DFT results

compound  space group  case  functional  remark  result  expt.
rhombohedral Ni3C  -  -  DFT-PBEsol  -  average DOS within approximately ±0.2 eV of the Fermi level 0.650 states/eV per atom  -
C7H4BrNS  P21  at p = 1.5 GPa  HSE06+D3  -  theoretical smallest direct gap 3.247 eV; hole effective mass (harmonic mean over directions) 2.757 m_e  -
VPt  Pm-3m  -  GAM  -  reflectivity at 589 nm 56.64 %; optical constant k at λ = 589 nm 2.832; n at 193 nm 1.378; optical constant k at λ = 193 nm 1.910  -
Mg6Te5Se  C2/m  -  DFT-HSE06  -  min. Mg–1NN distance 2.802 Å; maximum first-shell Mg–neighbour separation r_max 3.042 Å  -
W3Ta2MoAl2  Pm  -  DFT-HSE06  -  formation energy -0.2 eV per atom  -
Ba5SrLa2Zn8  I4/mmm  -  PET-MAD-S 1.6 (machine-learned potential)  -  average volume per atom 31 Å^3/atom  -
AuAg2Te2  C2/m  +1.2% isotropic strain within the (010) plane  mBEEF  -  average DOS within approximately ±0.2 eV of the Fermi level 0.252 states/eV per atom  -
RbAlP  C2/m  -  DFT-HSE06  -  min. Rb–1NN distance 3.194 Å; maximum first-shell Rb–neighbour separation r_max 3.956 Å  -
Sc2MnZrO6  R3  -  DFT-r2SCAN  -  maximum local spin moment 4.508 μ_B  -
BaCuZn2  R3m  -  MACE-MPA-0 (machine-learned potential)  -  bulk elastic modulus 39 GPa  -
Rb2CaSe2O8  R-3m  -  GLLB-SC  -  electron effective mass m* 0.62 m_e  -
TlPbBr3  I4/mcm  -  DFT-r2SCAN  -  hole effective mass (harmonic mean over directions) 0.275 m_e; ΔE (vs. Pnma phase) 51.15 meV/atom  -
PtRu2NiGe4  Pm  -  PBEsol+DMFT  -  largest persistent d-electron local moment in the paramagnet 0.099 μ_B; largest instantaneous d-electron local moment 1.464 μ_B; ratio of the quasiparticle effective mass to the band mass 1.160  -
CoPt  R-3m  at 10 GPa  LAK  -  average DOS within approximately ±0.2 eV of the Fermi level 0.711 states/eV per atom; average electron speed at the Fermi level 4.779 10⁵ m/s; spin polarization near the Fermi level -61.83 %; maximum local spin moment 2.064 μ_B  CoPt (CuAuI type, P4/mmm) at ambient pressure: ordered moment = 1.6 μB (for Co, atomically ordered)
TiWRu3Co3  P-4m2  -  DFT-PBEsol  -  average volume per atom 13 Å^3/atom  -
AlB2-type PuB2  P6/mmm  -  DFT (LDA)  not the ground state  average DOS within approximately ±0.2 eV of the Fermi level 1.803 states/eV per atom; average electron speed at the Fermi level 1.483 10⁵ m/s; spin polarization near the Fermi level 64.02 %; maximum local spin moment 3.472 μ_B  -
W3Mo2Ru3  Pm  at p = 10 GPa  DFT-r2SCAN  -  lattice parameter a 5.424 Å; unit cell dimension b 4.375 Å; cell parameter along the c axis 5.427 Å; crystal density 14.82 g/cm³; average nearest-neighbor distance 2.623 Å; min. W–1NN distance 2.587 Å  -
KSnAs  P63mc  -  rSCAN  -  electron effective mass m* 0.11 m_e  -
Cu6Si  P4/mmm  -  PET-OMat-S (machine-learned potential)  -  bulk elastic modulus 129 GPa  -
Zn2HgP6F6  C2/m  -  rVV10  doubtful  hole effective mass (harmonic mean over directions) 1.594 m_e  -
Cs3SO4H  P-43m  -  DFT (LDA)  -  theoretical electronic band gap 2.4 eV  -
Ba2IrAl  R3m  -  MACE-MPA-0 (machine-learned potential)  -  formation energy -0.4 eV per atom  -
CrGeAl2  I4/mmm  -  BEEF-vdW  -  average volume per atom 15 Å^3/atom  -
CsHfI3  P63/mmc  -  DFT-PBEsol  -  average DOS within approximately ±0.2 eV of the Fermi level 0.558 states/eV per atom  -